With DFT-PBEsol, we obtain for a substitutional iron impurity at the copper site in triclinic copper tungstate (1 in 4) (remark: not the ground state) a near-Fermi-level density of states (DOS, window half-width ≈ 0.4 eV) of 0.324 states/eV per atom, a spin polarisation of the electronic states near the Fermi level of -71.86 %, a net μ_spin per cell of 7 Bohr magnetons and a largest single-site spin moment (m_max) of 3.765 Bohr magnetons.

Calculations on a substitutional platinum impurity at the nickel site (next to 6 Fe, 4 Mn and 4 Ni) in tetragonal MnFe3Ni2 (P4mm) (12.5% Pt) with BEEF-vdW yield a near-Fermi-level density of states (DOS, window half-width ≈ 0.4 eV) of 1.076 states/eV per atom, a spin polarisation of the electronic states near the Fermi level of -44.76 %, a net μ_spin per cell of 50.36 Bohr magnetons and a largest single-site spin moment (m_max) of 3.181 Bohr magnetons.